Simulation summary

Calculations on YInN$_2$ (space group C2/m, #12) with SevenNet-l3i5+D3(BJ) (machine-learned potential) yield a formation energy of -0.88 eV/atom. Calculations on Ca6Pt2Au (space group P-31m) with DFT-PBEsol yield a formation energy of -0.58 eV/atom. Calculations on Ir$_2$Mo$_2$Si$_3$Ge (space group P4mm, #99) with DFT-PBEsol yield a formation energy of -0.27 eV/atom. Calculations on CaLaN (space group P4/nmm, #129) with SCAN (remark: doubtful: it includes the strain energy of another functional's geometry) yield a formation energy of -0.85 eV/atom. Calculations on Ti$_2$Co$_2$Cu$_2$PbAl (space group P$\bar{4}$m2, #115) with SevenNet-l3i5 (machine-learned potential) yield a formation energy of -0.25 eV/atom. Calculations on HfTa$_3$Si$_2$C$_6$ (space group P3m1, #156) with DFT-PBEsol yield a formation energy of 0.02 eV/atom. Calculations on Fe$_5$Pt$_4$Pd (space group Pmmm, #47) with MS1 (remark: doubtful: it includes the strain energy of another functional's geometry) yield a formation energy of -0.31 eV/atom. Calculations on ZnMg$_4$SeTe$_4$ (space group Imm2, #44) with PET-OMat-S (machine-learned potential) yield a formation energy of -0.86 eV/atom. With DFT-r2SCAN, we obtain for Mo$_2$Ru$_3$IrCo$_2$ (space group Pmm2, #25) a formation energy of 0.00 eV/atom. With PET-OMat-S (machine-learned potential), we obtain for Ag$_2$SnSbTe$_4$ (space group P2/m, #10) a formation energy of -0.14 eV/atom. With DFT-r2SCAN, we obtain for La$_4$Zn$_4$InGa$_3$ (space group Pm, #6) a formation energy of -0.59 eV/atom. With PET-OMat-S (machine-learned potential), we obtain for Ga$_4$Y$_3$N$_7$ (space group R3m, #160) a formation energy of -0.67 eV/atom.